First-principles data

- Cu2IO6 (P42/mnm, No. 136): r2SCAN+rVV10 formation energy per atom -0.5 eV/atom